Computed values

We ran VASP (PBEsol, Makov-Payne) on threefold vacancy beside Sr in HfO2 at Δμ(O) = −1 eV (remark: Fermi level 2 eV below the conduction edge) and found that its energy cost of forming the defect is 2.56 eV.